Calculations on the N dopant at the O site of amorphous In-Zn-O with cation ratio In:Zn = 1:1 (Fermi level at E<sub>c</sub>, μ referenced to ½E[N<sub>2</sub>] and ½E[O<sub>2</sub>]) with DFT-HSE06 (remark: a learned potential made the glass; not checked against measurements, and a related check on crystals missed) yield a standard deviation over sites of the formation energy (charge +1) of 0.42 eV and a standard deviation over sites of the formation energy (charge -1) of 0.17 eV.

Calculations on interstitial F in amorphous In-Ga-Zn oxide (In:Ga:Zn = 3:2:1) (Fermi level at the conduction band minimum, against ½F2) with DD-PBE0 (remark: a learned potential made the glass; not checked against measurements) yield a standard deviation over sites of the formation energy (charge -1) of 0.27 eV.

With HISS, we obtain for N on O's site in amorphous In-Ga-Zn oxide (In:Ga:Zn = 1:3:2) (Fermi level at the conduction band minimum, against ½N2 and ½O2) (remark: a learned potential made the glass; not checked against measurements, and a related check on crystals missed; a single hole may be bound too weakly) a standard deviation over sites of the formation energy (charge 0) of 0.30 eV.

With DD-PBE0, we obtain for interstitial Cl in amorphous In-Ga-Zn oxide (In:Ga:Zn = 3:1:1) (Fermi level at the conduction band minimum, against ½Cl2) (remark: a learned potential made the glass; not checked against measurements) a standard deviation over sites of the formation energy (charge -1) of 0.36 eV.

With HISS, we obtain for the N dopant at the O site of amorphous In-Ga-O with cation ratio In:Ga = 1:2 (Fermi level at E<sub>c</sub>, μ referenced to ½E[N<sub>2</sub>] and ½E[O<sub>2</sub>]) (remark: a learned potential made the glass; not checked against measurements, and a related check on crystals missed) a standard deviation over sites of the formation energy (charge +1) of 0.55 eV and a standard deviation over sites of the formation energy (charge -1) of 0.48 eV.

With DFT-r2SCAN, we obtain for a-InGaZnO (In:Ga:Zn = 1:2:1) with one O atom replaced by F (Fermi level at E<sub>c</sub>, μ referenced to ½E[F<sub>2</sub>] and ½E[O<sub>2</sub>]) (remark: a learned potential made the glass; not checked against measurements; some of its traps are shallow in r2SCAN, and may ionise in a larger cell) a standard deviation over sites of the formation energy (charge -1) of 0.33 eV.

Calculations on one F atom replacing one O atom in a-Ga<sub>2</sub>O<sub>3</sub> (Fermi level at E<sub>c</sub>, μ referenced to ½E[F<sub>2</sub>] and ½E[O<sub>2</sub>]) with DFT-r2SCAN (remark: a learned potential made the glass; not checked against measurements) yield a standard deviation over sites of the formation energy (charge +1) of 0.39 eV and a standard deviation over sites of the formation energy (charge -1) of 0.35 eV.

With DD-PBE0, we obtain for a-InGaZnO (In:Ga:Zn = 5:1:6) with one O atom replaced by Cl (Fermi level at E<sub>c</sub>, μ referenced to ½E[Cl<sub>2</sub>] and ½E[O<sub>2</sub>]) (remark: a learned potential made the glass; not checked against measurements; the sites that gave a value needn't be typical; some sites trap no further electrons; some of its traps are shallow in r2SCAN, and may ionise in a larger cell) a standard deviation over sites of the formation energy (charge -1) of 0.66 eV.